First-principles data

1. free pair of neutral niobium and antimony atoms, state: lowest found, energy reference: free atoms: scalar-relativistic r²SCAN (remark: not checked against measurements) interaction potential at an internuclear distance of 0.35 Å 8269.2 eV, interaction potential at an internuclear distance of 0.4 Å 5670.7 eV, interaction potential at an internuclear distance of 0.45 Å 4054.9 eV, interaction potential at an internuclear distance of 0.5 Å 3008.2 eV, interaction potential at an internuclear distance of 0.6 Å 1735.9 eV, interaction potential at an internuclear distance of 0.7 Å 1016.2 eV